Within r2SCAN+rVV10, melt-quenched amorphous Si₇₈C₁₁N₁₁ (2.320 g/cm3) (remark: a learned potential made the glass) is found to have an E-modulus of 126 GPa, an average distance between bonded atoms of 2.181 Å, a formation energy per atom of 0.103 eV per atom and a pressure of -4.1 GPa.